Simulation summary

formula  symmetry  system  theory  remark  n_defect for a 10% reduction in κL at room temperature [per cm³]  n_defect for a 50% reduction in κL at room temperature [per cm³]
zinc-blende AlAs  F-43m  O on As's site, charge +1, O relaxed off the site, no free-carrier scattering  HSE06 (partly with r²SCAN force constants) + T-matrix and Boltzmann transport  the same calculation in r2SCAN missed its lab check on dopants that give free carriers; the defect's scattering is probably a little low  2.8e+18  3.5e+19